Calculated properties

Compound & Case & Functional & Remark & Result \\
\hline
the third intermediate in the aqueous cleavage of the Si-Si bond of SiF3-SiH3 (a cluster model of silicon) by NH2O⁻ & 3 further explicit waters, etchant at 1 mol/L, associative path; at this point: adduct & B3LYP-D4/C-PCM & - & d(Si–Si) for the bond to the leaving group 2.347 angstrom; new Si–O bond length 1.658 angstrom; angle between the newly formed bond and the leaving-group bond 124 degrees \\
Ru(0001) with one fcc-bound H atom per top-layer Ru atom & C atom (in a molecule with no bond to the surface; bonded to N and 2 C; C-N 1.38 Å, C-C 1.40 to 1.41 Å) of intact adsorbed benzotriazole, adsorbed at an areal density of 0.99/nm² & PBEsol ΔSCF on r²SCAN+rVV10 geometries & its lab check passed, but had no case like this; a charge-transfer final state, so the main line may lie higher & C 1s core-level binding energy relative to EF (calibrated against one experimental peak) 285.08 eV \\
Ge(110), each top Ge atom capped by one H, after adsorption of 8.8 H nm⁻² & reaction 1/2 H2(g) → H(surface), 1.36 nm² slab cell & RPBE//r²SCAN+rVV10 & r2SCAN+rVV10 missed its lab check on metals; a rebuilt layer, which a real surface needn't reach & avg. reaction energy, zero to current coverage 0.24 eV \\
substitutional Mo (Ni site) at the (101) twin boundary of NiSi in the MnP structure & areal solute density 1.98 atoms/nm² & r²SCAN + Landauer transport & this method missed its lab check on pure metals' clean boundaries; a lower structure may exist; the solute changed the boundary's structure; what a magnetic solute adds depends strongly on the functional; the functionals differ on the solute's moment; may not be converged & spin-up channel area-specific resistance 5.16 fΩ m²; RA_↓ 3.91 fΩ m² \\
pristine RuO₂(110) & ordered monolayer of the sulfonic acid C6H6O3S (R-SO3H → RSO3* + H*, R = phenyl, H* on a surface anion), 1-molecule cell, 2.55 molecules/nm² & rev-vdW-DF2 & this kind of calculation missed its lab check; r2SCAN+rVV10's magnetism here may be an artefact; such changes were mostly too negative; without spin, though the layer may be magnetic & work function difference (coated minus uncoated) -0.64 eV \\
a free-standing (101) film of 8 cation layers cut from polar orthorhombic (Pca21) HfO2 & polar axis c, at +1.5% biaxial strain, with 1 × (OH⁻ added on the positive face and H⁺ added on the negative face) per 37 Å² cell & HSE06 on r²SCAN+rVV10 geometries & not checked against measurements; the bare film is only metastable; sensitive to the arrangement of H & ionisation potential shift relative to the clean slab (measured from the bulk valence band maximum, averaged over the two faces) 0.25 eV \\
Cl-modified Si(100) (10.2 Cl nm⁻² added to the bare p(2×2) buckled-dimer reconstruction) & one impact of a neutral 50 eV Ar atom, incidence angle 0° from the normal, aiming point displaced 0.1 Å from the centre of the widest gap between the outermost atoms, closest approach of the incident line 0.29 Å to Cl 1.1 Å down and 0.60 Å to Si 3.0 Å down from the top, substrate temperature 0 K & r²SCAN+rVV10 on r²SCAN geometries & not checked against measurements; the slab is thin for this impact; not converged with the k-mesh; one trajectory, not a mean & reaction energy for initial slab + free projectile → relaxed slab + outgoing species at rest 11.08 eV \\
originally bare monoclinic ZrO₂(-111) on which O has been replaced by 2 F at 3.0 per nm² & recoil ejection of Zr from the surface, Zr launched straight out along the surface normal, 4×Zr-O + 3×Zr-F bonds, 1.76 Å under the highest atom, A = 1.33 nm², T = 0 K & r²SCAN molecular dynamics & not checked against measurements; the free atom's calculated spin isn't the real one's & estimated asymptotic outward kinetic energy of ZrF₂O for an initial recoil energy of 20.15 eV 0.19 eV; estimated asymptotic outward kinetic energy of ZrF₂O for an initial recoil energy of 21.26 eV 1.20 eV; estimated asymptotic outward kinetic energy of ZrF₂O for an initial recoil energy of 24.31 eV 4.27 eV; estimated asymptotic outward kinetic energy of ZrF₂O for an initial recoil energy of 35.33 eV 11.67 eV \\
gas-phase conversion of RhHF₅ to RhH₂F₄ via protonolysis by H₂ with release of HF & - & ωB97X-D3(BJ) & - & H–H distance of the second reactant's reacting bond 0.76 angstrom; Mayer bond order (MBO) of the second reactant's reacting H–H bond 1.00 \\
uncovered (110) face of tungsten & F atom (in F4W; bonded to W, and to W of the surface; F-W 1.98 Å, F-surface W 2.27 Å; one of 2 alike) of the adsorbed product of the step WF5* → WF4* + F* (earlier: WF6 dissociates at its bond to F), adsorbed at an areal density of 0.88/nm² & PBEsol ΔSCF on r²SCAN+rVV10 geometries & its lab check passed, but had no case like this; the product may have lower forms & F 1s core-level binding energy relative to EF (calibrated against one experimental peak) 684.97 eV \\
diffusive transport of oxygen in the bulk of molybdenum & - & RPBE & the same calculation in r2SCAN missed its lab check; the path in the bulk is nearly flat, and its top is unsure & overall diffusion activation energy (migration plus any defect formation) 0.10 eV \\
amorphous gallium zinc oxide (Ga:Zn = 1:1 in atomic ratio) with interstitial oxygen & charge 0, as a peroxide ion, with O bonded to Ga at 1.93 Å, Zn at 2.02 Å, and O bonded to Zn at 1.96 Å, Zn at 1.96 Å & r2SCAN & a learned potential made the glass & O–O bond length 1.475 angstrom; largest harmonic vibrational wavenumber with only the defect atoms free to move 892 cm^-1; average net Bader charge on that O -0.72 e \\